Computed values

[r2SCAN] interstitial O near the interface of amorphous HfO2 on amorphous InGa3Zn2O8, 2.5 Å into the amorphous HfO2 from interface 1, bonded to 2 Hf + 1 O at charge +2, bonded to 3 Hf + 1 Zn at charge -2 (remark: one site in one model; one charge is only metastable; the glass itself may hold the carrier; the defect moves or rebonds away from this site; its depth differs with its charge; the same calculation in HSE06 missed its lab check): transition level above valence band of amorphous InGa3Zn2O8 (+2/+1) = 0.35 eV, transition level above valence band of amorphous InGa3Zn2O8 (+2/0) = 0.36 eV
[HSE06] oxygen interstitial close to the amorphous Al2O3/amorphous InGa3Zn2O8 interface, 0.2 Å into the amorphous InGa3Zn2O8 from interface 1, bonded to 1 O at charge +2, bonded to 2 Ga + 2 Zn at charge -2 (remark: one site in one model; a metastable level; the glass itself may hold the carrier; the defect moves or rebonds away from this site; its depth differs with its charge; this method missed its lab check): transition level above valence band of amorphous InGa3Zn2O8 (0/-1) = 2.02 eV, transition level below conduction band of amorphous InGa3Zn2O8 (0/-1) = 0.84 eV, transition level above valence band of amorphous Al2O3 (0/-1) = 1.76 eV, transition level below conduction band of amorphous Al2O3 (0/-1) = 3.67 eV